Computed values

detailed balance with unit sticking on r²SCAN+rVV10//rev-vdW-DF2 predicts that Ni(CH2CHCH2)Cp adsorbed on Al-terminated Ni2Al3(10-11) (remark: the same calculation in rev-vdW-DF2 missed its lab check on binding energies) has a desorption rate constant at 200 °C, log10(k/s⁻¹) of 4.1, a desorption rate constant at 300 °C, log10(k/s⁻¹) of 6.5 and a desorption rate constant at 400 °C, log10(k/s⁻¹) of 8.0.
RPBE on rescaled r²SCAN geometries gives a pair of substitutional magnesium (replacing ruthenium) and interstitial carbon atoms in Ru in P6$_{3}$/mmc, No. 194 (96-atom host supercell) (remark: not checked against measurements; the interaction reaches far, so further shells and periodic images may matter) an E$_{b}$ of the most stable configuration found (E$_{b}$ > 0 for attraction) of 0.289 eV.
r²SCAN+rVV10 on rescaled rev-vdW-DF2 geometries gives Nb substituting for one Al atom at a depth of 4.3 Å in Al/Rh-terminated RhAl(110) (remark: the same calculation in rev-vdW-DF2 missed its lab check on pure metals) a formation energy of substitutional Nb on the Al site (referenced to the elemental solids) of 1.95 eV.
r2SCAN predicts that an O atom (bonded to 1 Ga and 3 Zn; 3.39 Å from the defect) at an O vacancy (charge +2; the missing O was bonded to 1 Ga and 3 Zn; nearest metals Zn at 2.3 Å, Zn at 2.4 Å, Zn at 2.5 Å, Ga at 3.1 Å and Zn at 3.4 Å) in amorphous Ga-Zn oxide (Ga:Zn = 1:5) (remark: such values missed their lab check; a learned potential made the glass; includes a lasting rearrangement of the glass) has a ¹⁷O quadrupole coupling constant (C_Q) of 1.77 MHz and a η$_{Q}$ of 0.88.
r2SCAN gives a near-interface F-decorated C_Si defect in the polar-face SiO$_{2}$/4H-SiC stack (depth 5.8 Å in the 4H-SiC, SiO$_{2}$ on Si-face (0001), interface 1) (remark: one site in one model; a metastable level in HSE06; the same calculation in HSE06 missed its lab check) a thermodynamic transition level ε(+1/0) relative to the 4H-SiC valence band maximum of 1.50 eV and a thermodynamic transition level ε(0/-1) relative to the 4H-SiC valence band maximum of 1.25 eV.
r2SCAN gives an O atom (bonded to 1 Ga and 2 Zn; 3.10 Å from the defect) at an O vacancy holding two H (charge +2; as one H on metal and a hydroxyl; the missing O was bonded to 1 Ga and 3 Zn; nearest metals Zn at 1.7 Å, Zn at 2.0 Å, Zn at 2.9 Å, Ga at 3.0 Å and Zn at 3.1 Å) in amorphous Ga-Zn oxide (Ga:Zn = 1:2) (remark: not checked against measurements; a learned potential made the glass; includes a lasting rearrangement of the glass; without the cell's charged background, about 0.2 eV higher per unit of positive charge; with the core hole its sign may differ) an initial-state O 1s core-level shift (CLS) from the mean O binding energy in the defect-free film of -0.36 eV and an O 1s BE shift (initial state only, same atom, defective minus pristine) of -0.07 eV.
HSE06 gives C on Al's site next to Mg on Al's site in alpha-Al2O3 in R-3c (charge +3, spin 3/2, about C1 symmetry, nucleus: Al with 6 O at 1.83 to 2.02 Å, 2.02 Å from the atom with the most spin) (remark: the ground state is unsure) an e²qQ/h of ²⁷Al of 7.10 MHz, a quadrupolar asymmetry parameter η$_{Q}$ of 0.01, a net unpaired spin inside the atomic Voronoi polyhedron of -0.015 electrons, an atomic s spin population ρ$_{s}$ (PAW sphere) of -0.004 electrons, a N$_{p}$↑ − N$_{p}$↓ in the atom's PAW sphere of -0.008 electrons and a d-projected spin magnetization within the atom's PAW sphere of -0.003 electrons.
harmonic transition-state theory on optB88-vdW//rev-vdW-DF2 gives the reaction NiCp(NO)* → Ni(Cp)* + NO* on Ni-terminated δ-Ni2Si(100) (axes b < a < c) precovered with 22.9 Ni per nm² (periodic surface cell of 1.05 square nanometres) (remark: the same calculation in rev-vdW-DF2 missed its lab check on clean surfaces' barriers; the barrier may be too high, as the path starts above the reactants' lowest state; the program warned about an electronic state; only an estimate, as no saddle converged; may be too fast, as any rise to the separated fragments isn't counted) a log10(k$_{f}$/s⁻¹) at 200 °C of 9.3, a log10(k$_{f}$/s⁻¹) at 300 °C of 10.0, a log10(k$_{f}$/s⁻¹) at 400 °C of 10.5 and a log10 of the reaction probability per gas-surface collision at 300 °C of 0.0.
r2SCAN predicts that an O atom (bonded to 1 In and 2 Ga; 1.59 Å from the defect) at interstitial H (charge -1; as a hydroxyl; nearest metals Ga at 2.5 Å, Ga at 2.5 Å, Ga at 2.5 Å, Ga at 2.6 Å and In at 2.8 Å) in amorphous indium-gallium oxide (1:2 In:Ga) (remark: not checked against measurements; a learned potential made the glass; metals trap two of the electrons, and in HSE06 such forms are almost never as stable as charge +1; includes a lasting rearrangement of the glass; without the cell's charged background, about 0.2 eV higher per unit of positive charge; with the core hole its sign may differ) has an initial-state O 1s core-level shift (CLS) from the mean O binding energy in the defect-free film of 0.50 eV and an O 1s BE shift (initial state only, same atom, defective minus pristine) of 0.28 eV.
dielectric-dependent r²SCAN hybrid on r²SCAN geometries gives the V_P defect at the 90° Shockley partial with In core in InP in F-43m, No. 216 (Burgers vector 1/6⟨112⟩, line along ⟨110⟩, glide plane (111), core structure: glide set, with the double-period reconstruction, one defect per 16.7 Å of line) (remark: the same calculation in r2SCAN missed its lab check in Si; includes the potential of a charged line, which depends on the cell) a binding energy to the dislocation in charge state +1 (positive = attractive) of 1.55 eV.
HSE06 predicts that a vacancy of Ga in zinc-blende GaP in F-43m (net spin 3 μB at charge 0 and 2 μB at charge -1) (remark: the spin is unsure) has a trap level E$_{t}$ − E$_{v}$ (0/-) of 0.52 eV and a trap depth E$_{c}$ − E$_{t}$ (0/-) of 1.74 eV.
r²SCAN on HSE06 geometries gives Ir on Si's site in α-quartz SiO2 in P3221 (charge -2, spin 1/2, about C1 symmetry, nucleus: O with 1 Si at 1.58 Å and 1 Ir at 2.03 Å, 2.03 Å from the atom with the most spin) (remark: in a test radical the isotropic part was over 25% off the all-electron value) an isotropic ¹⁷O HFCC of -2.68 MHz and a ¹⁷O dipolar hyperfine coupling T (A∥ = a$_{iso}$ + 2T) of -4.30 MHz.
r²SCAN on HSE06 geometries gives a substitutional gold dopant next to an iron interstitial defect in c-Si (charge +1, spin 1, about Cs symmetry, nucleus: Au with 4 Si at 2.33 to 2.49 Å and 1 Fe at 2.59 Å, part of the defect, 2.59 Å from the atom with the most spin) (remark: transition-metal guests' couplings missed their lab check; may be spin-contaminated; the orbital term is left out, and may be large) a ¹⁹⁷Au isotropic hyperfine coupling constant of 33.9 MHz and a ¹⁹⁷Au anisotropic hyperfine coupling b (A$_{∥}$ = a + 2b) of -4.59 MHz.
ωB97M-V/C-PCM//B3LYP-D4 gives Si-N bond breaking by F⁻(aq) in SiCN modeled as a SiF$_{3}$-NHSi(CH$_{3}$)$_{3}$ cluster (3 additional explicit water molecules, 1 M etchant, associative pathway, not the lowest path found) (remark: this method missed its lab check; ωB97M-V's Si-N barriers are far below those from measured etch rates) a free energy of activation ΔG$_{act}$ (25 °C, max. rise from reactants or any prior minimum) of 61.6 kJ/mol.
r2SCAN predicts that layered hexagonal (held flat) GaN with Ca on 16.7% of the cation sites and Sn on 16.7% of the cation sites (stress-free, one quasi-random Ga32Ca8Sn8N48 cell) (remark: not checked against measurements) has an a of 3.491 Å and a unit-cell parameter c of 4.746 Å.
DD-r²SCAN gives a carbon-on-arsenic substitution next to a tin-on-gallium substitution in zinc blende AsGa in F-43m, No. 216 (most favourable atomic arrangement for each defect charge) a minimum principal component of the elastic dipole tensor for q = 0 (positive = expansive) of -7.9 eV, an intermediate eigenvalue of the elastic dipole tensor in charge state 0 (positive for lattice expansion) of -7.9 eV and a P$_{1}$ in the 0 charge state (elastic dipole principal values ordered P$_{1}$ ≥ P$_{2}$ ≥ P$_{3}$, positive for dilatation of the crystal) of -7.0 eV.
DD-PBE0 on HSE06 geometries gives Ni on Hf's site in HfSiO4 in I41/amd (charge -2, spin 1, about C2v symmetry, nucleus: Ni with 6 O at 2.07 to 2.20 Å, part of the defect and with the most spin) a net unpaired spin inside the atomic Voronoi polyhedron of 1.816 electrons.
HSE06 ΔSCF on r²SCAN+rVV10 geometries predicts that an O atom (in C3H5O2; bonded to C, and to Hf of the surface; one of 2 alike) of reacted EtCOOH (split into C3H5O2 (on Hf) and H (on O)) on bare monoclinic HfO2(-111) (coverage 0.76 per nm²) (remark: not checked against measurements; other products may be lower) has a core-level O 1s binding-energy shift relative to O bonded to C in gaseous EtCOOH of -0.91 eV.
transition-state theory with Eckart tunneling on PBE0-D3(BJ)//ωB97X-D3(BJ) gives the gas-phase ligand exchange Sn(C2H5)2(CH3)2 + Zn(C2H5)2 → Sn(C2H5)3(CH3) + Zn(C2H5)(CH3) (remark: not checked against measurements) a log10 k$_{HPL}$ at 100 °C (k in cm³/molecule/s) of -34.8, a log10 k$_{HPL}$ at 200 °C (k in cm³/molecule/s) of -31.0, a log10 k$_{HPL}$ at 300 °C (k in cm³/molecule/s) of -28.5 and a log10 k$_{HPL}$ at 400 °C (k in cm³/molecule/s) of -26.6.
LAK on r²SCAN geometries gives an O atom (bonded to 2 In and 1 Ga at 1.88 to 2.11 Å) in a-InGaZnO (In:Ga:Zn = 3:2:1) (quenched, defect-free, sample ID 7) (remark: such values missed their lab check; a learned potential made the glass) a ¹⁷O quadrupole coupling constant (C_Q) of 4.64 MHz.
PBEsol on r²SCAN geometries predicts that a gallium-on-nitrogen substitution in NV in P-6m2, No. 187 (remark: not checked against measurements) has a heat of solution of gallium (references: bulk Ga, N$_{2}$) of 8.91 eV.
HSE06 on r²SCAN geometries gives an O atom (bonded to 3 In; 2.65 Å from the defect) at an O vacancy holding two H (charge 0; as two H on metals; the missing O was bonded to 3 In and 1 Ga; nearest metals In at 2.1 Å, Ga at 2.2 Å, In at 2.3 Å, In at 2.4 Å and In at 3.3 Å) in amorphous indium-gallium oxide (3:1 In:Ga) (remark: such values missed their lab check; a learned potential made the glass) a ¹⁷O quadrupole coupling constant (C_Q) of 5.13 MHz.
PBEsol ΔSCF on r²SCAN+rVV10 geometries gives a C atom (in C4F5; bonded to 2 F and C) of reacted hexafluorobutadiene (split into C4F5 (on Mg and O) and F (on Mg)) on bare MgO(100) surface (at a coverage of 0.71/nm²) (remark: not checked against measurements; other products may be lower; less sure, as electrons probably drifted into a level that the hole pulls down) a C 1s CLS vs. the C site with 2 F and one C as bonded neighbors in gas-phase C$_{4}$F$_{6}$ of -1.71 eV.
PBEsol on r²SCAN geometries gives aluminum vacancy migration in AlSc in Pm-3m, No. 221 (self-diffusion, X-rich limits taken at the pure elements or where vacancies form spontaneously, without other compounds of the system) (remark: the same calculation in r2SCAN missed its lab check; the whole cell distorts, so it may depend on the cell's size; an upper bound; diffusion in real samples may be far faster) a Q with thermal equilibrium vacancies (Sc-rich limit) of 3.15 eV and a Q with thermal equilibrium vacancies (Al-rich limit) of 4.09 eV.